* Cs6MgGe6Si2 (space group Fmm2), temperature: 300, carriers: electrons, doping: 19: r2SCAN longitudinal modulus M passed to AMSET 23 GPa